ωB97M-V/SMD//B3LYP-D4 gives the aqueous oxidation of the Si-Si bond of Si(AsH2)(SiH3)(OH)-SiH3 (a cluster model of silicon with arsenic) by peracetic acid (3 extra explicit H2O, [etchant] = 1 M, multistep oxidation pathway) (remark: this method missed its lab check; the change with temperature is unreliable) a maximum Gibbs energy rise from the reactants or any minimum to a later transition state at 80 °C of 98.4 kJ/mol and a base-10 logarithm of the per-bond Eyring rate in s⁻¹ at 80 °C and an etchant concentration of 1 mol L⁻¹ of -1.7.

ωB97M-V/SMD//B3LYP-D4 predicts that the oxidation of the Ge-Si bond in the SiGe cluster model Ge(OH)2F-SiH3 by aqueous peracetic acid (3 extra explicit H2O, [etchant] = 1 M, multistep oxidation pathway) (remark: this method missed its lab check; the change with temperature is unreliable; a lower path may exist; ωB97M-V's barriers for Ge and SiGe are far above those from measured etch rates) has a maximum Gibbs energy rise from the reactants or any minimum to a later transition state at 80 °C of 86.9 kJ/mol and a base-10 logarithm of the per-bond Eyring rate in s⁻¹ at 80 °C and an etchant concentration of 1 mol L⁻¹ of 0.0.

ωB97M-V/SMD//B3LYP-D4 predicts that Si-Si bond cleavage in Si(OH)2F-SiH3 (a cluster model of silicon) by HF in aqueous solution (3 additional explicit water molecules, 1 M etchant, associative mechanism) (remark: this method missed its lab check; the change with temperature is unreliable) has a maximum Gibbs energy rise from the reactants or any minimum to a later transition state at 80 °C of 91.3 kJ/mol and a base-10 logarithm of the per-bond Eyring rate in s⁻¹ at 80 °C and an etchant concentration of 1 mol L⁻¹ of -0.6.

ωB97M-V/SMD//B3LYP-D4 gives HO2⁻-mediated Ge–Ge bond oxidation of the Ge model cluster GeH2(GeH3)–GeH3 in water (+3 explicit H2O, 1 M etchant, 1-step oxidation) (remark: this method missed its lab check; the change with temperature is unreliable; probably too high, as this functional overestimates saddles with a long O-O bond; ωB97M-V's barriers for Ge and SiGe are far above those from measured etch rates) a maximum Gibbs energy rise from the reactants or any minimum to a later transition state at 80 °C of 130.1 kJ/mol and a base-10 logarithm of the per-bond Eyring rate in s⁻¹ at 80 °C and an etchant concentration of 1 mol L⁻¹ of -6.4.

ωB97M-V/SMD//B3LYP-D4 predicts that Si-H bond breaking by aqueous H2F3⁻ etchant on silicon (SiH(SiH3)2-H cluster model) (3 additional explicit water molecules, 1 M etchant, associative mechanism) (remark: this method missed its lab check; the change with temperature is unreliable) has a maximum Gibbs energy rise from the reactants or any minimum to a later transition state at 80 °C of 90.1 kJ/mol and a base-10 logarithm of the per-bond Eyring rate in s⁻¹ at 80 °C and an etchant concentration of 1 mol L⁻¹ of -0.5.

ωB97M-V/SMD//B3LYP-D4 gives the aqueous cleavage of the Si-Si bond of SiH3-SiH3 (a cluster model of silicon) by water (helped by H3PO4) (3 further explicit waters, etchant at 1 mol/L, direct path with no adduct) (remark: this method missed its lab check; the change with temperature is unreliable) a maximum Gibbs energy rise from the reactants or any minimum to a later transition state at 80 °C of 153.3 kJ/mol, a base-10 logarithm of the per-bond Eyring rate in s⁻¹ at 80 °C and an etchant concentration of 1 mol L⁻¹ of -9.8, a maximum Gibbs energy rise from the reactants or any minimum to a later transition state at 160 °C of 168.2 kJ/mol and a base-10 logarithm of the per-bond Eyring rate in s⁻¹ at 160 °C and an etchant concentration of 1 mol L⁻¹ of -7.3.

ωB97M-V/SMD//B3LYP-D4 gives Si–N bond cleavage in Si(OH)3-NHSiH3 (a silicon nitride cluster model) by HF2⁻ with NH4⁺ in aqueous solution (microsolvated by 3 additional H2O, c(preassociated etchant) = 1 mol/L, associative path) (remark: this method missed its lab check; the change with temperature is unreliable; ωB97M-V's Si-N barriers are far below those from measured etch rates) a maximum Gibbs energy rise from the reactants or any minimum to a later transition state at 80 °C of 58.3 kJ/mol and a base-10 logarithm of the per-bond Eyring rate in s⁻¹ at 80 °C and a pre-associated etchant concentration of 1 mol L⁻¹ of 4.2.

ωB97M-V/SMD//B3LYP-D4 gives F⁻-induced Si–O bond scission in Si(CH3)2(OH)–OSiH3 (low-k SiCOH cluster model) in aqueous solution (3 additional explicit water molecules, 1 M etchant, associative mechanism) (remark: this method missed its lab check; the change with temperature is unreliable) a maximum Gibbs energy rise from the reactants or any minimum to a later transition state at 80 °C of 89.3 kJ/mol and a base-10 logarithm of the per-bond Eyring rate in s⁻¹ at 80 °C and an etchant concentration of 1 mol L⁻¹ of -0.3.

ωB97M-V/SMD//B3LYP-D4 gives Ge cluster model GeH2(GeH3)-GeH3 undergoing Ge-Ge oxidation by peroxyacetic acid in water (+3 explicit H2O, 1 M etchant, 1-step oxidation) (remark: this method missed its lab check; the change with temperature is unreliable; B3LYP-D4 and ωB97M-V disagree, so the saddle may be misplaced; probably too high, as this functional overestimates saddles with a long O-O bond; ωB97M-V's barriers for Ge and SiGe are far above those from measured etch rates) a maximum Gibbs energy rise from the reactants or any minimum to a later transition state at 80 °C of 166.5 kJ/mol and a base-10 logarithm of the per-bond Eyring rate in s⁻¹ at 80 °C and an etchant concentration of 1 mol L⁻¹ of -11.8.

ωB97M-V/SMD//B3LYP-D4 gives the aqueous cleavage of the Si-H bond of Si(OSiH3)3-H (a cluster model of silicon's native oxide) by F⁻ with NH4⁺ (3 further explicit waters, etchant at 1 mol/L, its parts already together, associative path) (remark: this method missed its lab check; the change with temperature is unreliable; B3LYP-D4 and ωB97M-V disagree, so the saddle may be misplaced) a maximum Gibbs energy rise from the reactants or any minimum to a later transition state at 80 °C of 89.2 kJ/mol and a base-10 logarithm of the per-bond Eyring rate in s⁻¹ at 80 °C and a pre-associated etchant concentration of 1 mol L⁻¹ of -0.3.

ωB97M-V/SMD//B3LYP-D4 predicts that the aqueous Ga–P oxidation reaction between Br2 and the GaCl2(H2O)–PH2 molecular cluster model of GaP (3 extra explicit H2O, [etchant] = 1 M, multistep oxidation pathway) (remark: this method missed its lab check; the change with temperature is unreliable; the metal has fewer neighbors than in many solids, so may react far more easily than its film; the metal may hold too few waters; ωB97M-V's barriers on metals are below measured ones) has a maximum Gibbs energy rise from the reactants or any minimum to a later transition state at 80 °C of 48.1 kJ/mol and a base-10 logarithm of the per-bond Eyring rate in s⁻¹ at 80 °C and an etchant concentration of 1 mol L⁻¹ of 5.7.

ωB97M-V/SMD//B3LYP-D4 predicts that Ge–Si bond cleavage in Ge(SiH3)(OH)2-SiH3 (a cluster model of SiGe) by F⁻ in aqueous solution (no further explicit waters, etchant at 1 mol/L, associative path) (remark: this method missed its lab check; the change with temperature is unreliable; with so few waters the separated reactants lie too high, so the etchant seems too reactive; ωB97M-V's barriers for Ge and SiGe are far above those from measured etch rates) has a maximum Gibbs energy rise from the reactants or any minimum to a later transition state at 80 °C of 82.6 kJ/mol and a base-10 logarithm of the per-bond Eyring rate in s⁻¹ at 80 °C and an etchant concentration of 1 mol L⁻¹ of 0.6.